{"formula": "thermal atomic layer deposition of ScSi on ScSi(010) (Sc/Si-terminated, axes c < a < b), first dose ScBr3, second dose SiH2I2", "case": "doses: 10 Pa for 2 s then 100 Pa for 10 s, with 5 s purges", "xc": "a mean-field microkinetic model on rev-vdW-DF2 (worse than guessing on published processes)", "remark": "this model missed its lab check; the model has no silicide that is richer in Si; some by-products' volatility is assumed; no growth of ScSi; that may be false, as this functional puts deposition too far uphill; growth may be false, as a reactant would probably just condense", "net Sc atom uptake per ALD cycle at 100 °C [atoms/nm²]": 0.00, "net Sc atom uptake per ALD cycle at 200 °C [atoms/nm²]": 0.00, "net Sc atom uptake per ALD cycle at 300 °C [atoms/nm²]": 0.00}